Simulation summary

1. tetragonal intermetallic CuAg (space group P4/mmm, no. 123): r²SCAN bulk modulus B0 127 GPa
2. tetragonal Sc2O (scandium oxide) (space group I41/amd, no. 141): r2SCAN+rVV10 bulk modulus B0 123 GPa
3. trigonal ZrGa4C4 (zirconium gallium carbide) (space group P-3m1, no. 164): r²SCAN bulk modulus B0 164 GPa
4. SrBPO5 (space group P3121): r²SCAN bulk modulus B0 98 GPa
5. SrP2 (space group P21/c): r²SCAN bulk modulus B0 42 GPa
6. cubic Zr4Zn2N (zirconium zinc nitride) (space group Fd-3m, no. 227): r²SCAN bulk modulus B0 136 GPa
7. orthorhombic GeO4V (space group Cmmm, no. 65): r2SCAN+U bulk modulus B0 262 GPa
8. trigonal Lu2O2Se (space group P-3m1, no. 164): r²SCAN bulk modulus B0 128 GPa
9. trigonal BaMgO8Si2Sr2 (space group P-3m1, no. 164): r²SCAN bulk modulus B0 110 GPa
10. tetragonal MgHg2CdS4 (magnesium mercury cadmium sulfide) (space group I-42m, no. 121): r2SCAN+rVV10 bulk modulus B0 62 GPa
11. Ti5Al2CN2 (space group R3m): r²SCAN bulk modulus B0 174 GPa
12. orthorhombic intermetallic Sc3ZnGa3 (space group Cmcm, no. 63): r²SCAN bulk modulus B0 86 GPa